Simulation summary

F-43m TbNiSb(100) on Fm-3m AgCl(100) by r²SCAN+rVV10 with HSE06 band edges (remark: 4f levels left out) → valence band discontinuity ΔE_v (positive if higher in the film) 0.721 eV, conduction band discontinuity ΔE_c (positive if higher in the film) -1.19 eV
Fm-3m Ir(100) on I4/mmm Ba2SnO4(001) by r²SCAN+rVV10 → closest atomic contact across the interface 1.93 Å, interface dipole (ID) 3.90 eV
Cmcm VB(010) on Pmmm KAuO2(010) by r²SCAN+rVV10 with HSE06 band edges (remark: this method failed a lab check: a barrier's change between two metals on one substrate) → n-SBH 0.477 eV, p-SBH 2.42 eV
Pnnm RuAs2(010) on I-42d CuInS2(101), fit 2 by r²SCAN+rVV10 with HSE06 band edges → valence band discontinuity ΔE_v (positive if higher in the film) -0.147 eV, conduction band discontinuity ΔE_c (positive if higher in the film) -0.338 eV